First-principles data

According to PBE+D3, the In₃Ga₂P₅(100) surface (#119) (6.1 Å thick) (remark: doubtful: it includes the strain energy of another functional's geometry) has a surface energy γ of 0.85 J m-2. According to LDA, the Li₂AgAlN₂(100) surface (#31) (9.7 Å thick) (remark: doubtful: it includes the strain energy of another functional's geometry) has a surface energy γ of 0.60 J m-2. At the PET-OMat-S (machine-learned potential) level, the TaNb₂N₃(010) surface (#38) (8.9 Å thick) shows a surface energy γ of 2.69 J m-2. According to rev-vdW-DF2, the (11-20) surface of Cd2Zn3S5 (R3m) (6.0 Å film) (remark: doubtful: it includes the strain energy of another functional's geometry) has a surface energy γ of 0.53 J m-2. According to PBEsol, the (001) surface of NaMgF3 (Pnma) (8.0 Å film) has a surface energy γ of 0.67 J m-2. According to PBEsol, the Zn₂STe(112̄0) surface (#156) (6.1 Å thick) has a surface energy γ of 0.29 J m-2. At the SevenNet-0 (machine-learned potential) level, the Co₂PdNi(110) surface (#47) (8.3 Å thick) shows a surface energy γ of 1.50 J m-2. At the PBE level, the titanium monosilicide(100) surface (#65) (5.4 Å thick) (remark: doubtful: it includes the strain energy of another functional's geometry) shows a surface energy γ of 1.52 J m-2. According to PBEsol, the Mg₂ZnO₃(101̄0) surface (#164) (7.7 Å thick) (remark: doubtful: it includes the strain energy of another functional's geometry) has a surface energy γ of 3.13 J m-2. According to r2SCAN, the (10-10) surface of hcp La (P63/mmc) (9.5 Å film) (remark: doubtful: it includes the strain energy of another functional's geometry) has a surface energy γ of 0.79 J m-2. At the PBEsol level, the NiFe(001) surface (#12) (4.3 Å thick) shows a surface energy γ of 2.75 J m-2. At the PET-OMat-S (machine-learned potential) level, the (001) surface of ε-FeSi (P213) (11.1 Å film) shows a surface energy γ of 2.22 J m-2.